formula; system; theory; remark; segregation energy from the same sort of site in bulk NiAl (negative if bound) (most stable site) [eV]
Al substituting for Ni at the Σ9 (221)[1-10] symmetric tilt grain boundary in CsCl-type NiAl; 1.35 solute atoms per nm²; RPBE; "not checked against measurements; a lower structure may exist"; -1.12